compound & system & theory & remark & result \\
\hline
hydroxylated α-cristobalite SiO$_2$(101) with 4.9 single silanols per nm² & reaction O-SiMe2(NMe2)* + N2H4 → O-SiMe2(NHNH2)* + HNMe2 (co-reactant's ligand exchange; following O-H* + SiMe2(NMe2)2 → O-SiMe2(NMe2)* + HNMe2; the grafted Si is bonded to one O of the surface), 1.63 nm² surface cell & transition-state theory on HSE06-D3(BJ)//r2SCAN+rVV10 & r2SCAN+rVV10 missed its lab check on barriers; a higher saddle may lie on the way & log10 of the rate constant of crossing the barrier in s⁻¹ (from the adsorbed state, 100 °C) -5.9; log10 of the rate constant of crossing the barrier in s⁻¹ (from the adsorbed state, 200 °C) -2.1; log10 of the rate constant of crossing the barrier in s⁻¹ (from the adsorbed state, 300 °C) 0.4; log10 of the rate constant of crossing the barrier in s⁻¹ (from the adsorbed state, 400 °C) 2.2 \\
amorphous AlOF & ligand transfer F* + AlCl(CH3)2 → CH3* + AlFCl(CH3), which hands CH3 to a top Al atom (originally bonded to 4 F and 2 O), 1.39 nm² cell & transition-state theory on ωB97M-V//r2SCAN+rVV10 & r2SCAN+rVV10 missed its lab check on barriers; a higher saddle may lie on the way; a lower path may exist; one site of one small amorphous model; other bonds change too; the barrier may be largely the molecule's release from another site; the products lie above the transition state; the starting site has a lower form & log10 of the rate constant of crossing the barrier in s⁻¹ (from the adsorbed state, 150 °C) -12.1; log10 of the rate constant of crossing the barrier in s⁻¹ (from the adsorbed state, 250 °C) -7.6; log10 of the rate constant of crossing the barrier in s⁻¹ (from the adsorbed state, 350 °C) -4.5 \\
β-phase Ga$_2$O$_3$(010) surface after hydroxylation, with areal densities of 5.8 nm⁻² for terminal OH and 5.8 nm⁻² for bridging OH & reaction O-H* + SnI4 → O-SnI3* + HI (first ligand exchange), 1.37 nm² surface cell & transition-state theory on ωB97M-V//r2SCAN+rVV10 & r2SCAN+rVV10 missed its lab check on barriers; a higher saddle may lie on the way; the products lie above the transition state & log10 of the rate constant of crossing the barrier in s⁻¹ (from an intermediate, 100 °C) 2.1; log10 of the rate constant of crossing the barrier in s⁻¹ (from an intermediate, 200 °C) 4.4; log10 of the rate constant of crossing the barrier in s⁻¹ (from an intermediate, 300 °C) 6.0; log10 of the rate constant of crossing the barrier in s⁻¹ (from an intermediate, 400 °C) 7.0 \\
otherwise clean Si$_{0.75}$Ge$_{0.25}$ (001) surface with its 2×1 reconstruction & reaction H* + H* → H2(g) (recombinative desorption) at the two atoms of one dimer (Si-H and Si-H), 2.41 nm² surface cell & transition-state theory on rev-vdW-DF2//r2SCAN+rVV10 & r2SCAN+rVV10 missed its lab check on barriers; one random arrangement of the alloy & log10 of the rate constant of crossing the barrier in s⁻¹ (400 °C) -3.2; log10 of the rate constant of crossing the barrier in s⁻¹ (600 °C) 0.7; log10 of the rate constant of crossing the barrier in s⁻¹ (800 °C) 3.1; log10 of the rate constant of crossing the barrier in s⁻¹ (1000 °C) 4.7 \\